extra Ca atom in ordinary-density amorphous SiO2 built by bond switching, q = +2 e, averaged over the simulation cells by r2SCAN (remark: not checked against measurements; the glass is a bond-switching model) -> barrier to migrate 10 Å from its lowest site 1.04 eV